* AlN (aluminum nitride), La on the Al site: HSE06 hybrid DFT (remark: less sure for a partly filled d or f shell; the host's gap may be too narrow) donor level (+1/0) above Ev 0.58 eV, donor level (+1/0) below Ec 5.02 eV
* α-quartz SiO2 in P3221, interstitial C: DD-RSH-CAM (remark: a lower state may be missing; the carriers may be the host's own; a charge may not be stable; the host's gap may be too wide; this method missed its lab check) transition level (+4/+2) above Ev 2.61 eV, transition level (+4/+2) below Ec 8.32 eV